Calculated properties

formula  space group  theory  absorption of a small sphere in water (400 to 700 nm) [μm²/μm³]  absorption of a small sphere in water (700 to 1350 nm) [μm²/μm³]
CaPd2Al2  I4/mmm  r2SCAN  36  2.1
Dy4PdGa12  Im-3m  r2SCAN  11  3.6
La2NiS  Cmcm  r2SCAN  29  7.2
Zn4Ga3Al  C2/m  r2SCAN  5.4  1.9
TiIr  Amm2  r2SCAN  8.9  3.9
Y2Au3Si  Pmm2  r2SCAN  23  6.6
Ti2PdSn  I4/mmm  r2SCAN  17  6.3
MgPt2Al  Fm-3m  r2SCAN  26  3.5
Ti2MnIr  Fm-3m  r2SCAN  6.4  1.7
AgAu7  Fm-3m  r2SCAN  34  0.62
YbCu2Mo3O12  P21/m  r2SCAN+U  2.8  0.25
Sc6C2S  P-31m  r2SCAN  18  9.3
Ca3Rh7Zn2  R-3m  r2SCAN  16  3.1
TaPdAl  I4mm  r2SCAN  13  3.9
LaYRh6B4  Pmmm  r2SCAN  17  4.2
TiWC  P21/c  r2SCAN  11  4.7
Mg3Pd2Ga2  R-3m  r2SCAN  20  2.8
TiVMnN  I4mm  r2SCAN  10  4.6
BaScOsO6  P312  r2SCAN  6.3  0.03
Pd2PtAg5  Immm  r2SCAN  21  5.2
Hf5Ga3B  P63/mcm  r2SCAN  16  5.1
MgRhGe  P4/nmm  r2SCAN  20  7.2
Zr6Rh16Si7  Fm-3m  r2SCAN  12  4.0
Ta5VRh2  P-4m2  r2SCAN  9.7  2.9
Ti5BSb3  P63/mcm  r2SCAN  13  5.5
Sn2GeTe3  Immm  r2SCAN+rVV10  7.0  1.4
ZnSn3Sb4  R3m  r2SCAN+rVV10  8.1  3.4
MoPdPt  Pmmm  r2SCAN  7.3  3.3
Y3RhIr2Ga2Sn  Amm2  r2SCAN  15  6.0
SrPdZnSb2  P4/nmm  r2SCAN  13  8.2
Mg11Rh2  I-43m  r2SCAN  14  3.8
La2ZnAl3  Fmmm  r2SCAN  17  5.9